Computed values

Task: estimate the GGA-PBE result for nitratine (sodium nitrate) (+1.5% isotropic strain within the (11-20) plane) (remark: doubtful).
Answer: directionally averaged hole effective mass (harmonic mean) 7.081 mₑ

Q: What does MS2 give for Y2GaInN4 (space group I-4m2, No. 119)?
A: The directionally averaged hole effective mass (harmonic mean) is 0.853 mₑ.

Task: estimate the GGA-PBEsol result for CaSrTi2O6 (space group P4/mmm) (remark: doubtful).
Answer: directionally averaged hole effective mass (harmonic mean) 1.107 mₑ

Task: estimate the revPBE result for Al3P2As (space group P3m1).
Answer: directionally averaged hole effective mass (harmonic mean) 0.318 mₑ

Task: estimate the vdW-DF-C09 result for Ag2H6SeSO10 (space group P1, No. 1) (constrained to the Na2H6SeSO10 lattice) (remark: doubtful).
Answer: directionally averaged hole effective mass (harmonic mean) 3.479 mₑ

Q: What does GGA-PBE give for CO2 (carbon dioxide) (space group P3_221, No. 154) (under 7.5 GPa pressure) (remark: doubtful)?
A: The directionally averaged hole effective mass (harmonic mean) is 1.754 mₑ.

Task: estimate the PBE+D3(BJ) result for MgZn3S2Se2 (space group P3m1, No. 156) (under 2 GPa pressure).
Answer: directionally averaged hole effective mass (harmonic mean) 0.354 mₑ

Q: What does PBE+D3(BJ) give for CdSnO2 (space group P2_1/m, No. 11)?
A: The directionally averaged hole effective mass (harmonic mean) is 0.878 mₑ.

Q: What does GGA-PBEsol give for ScAl3N4 (space group P-43m) (on the lattice of GaAl3N4)?
A: The directionally averaged hole effective mass (harmonic mean) is 1.830 mₑ.

Task: estimate the BLYP result for NaLiGa2Se4 (space group C2221).
Answer: directionally averaged hole effective mass (harmonic mean) 0.622 mₑ

Task: estimate the optB86b-vdW result for Ca4NSbBr2 (space group I-4m2) (at 4 GPa) (remark: doubtful).
Answer: directionally averaged hole effective mass (harmonic mean) 0.824 mₑ

Q: What does DFT-LDA give for W4S5Te3 (space group Pm, No. 6) (under 3 GPa pressure)?
A: The directionally averaged hole effective mass (harmonic mean) is 1.182 mₑ.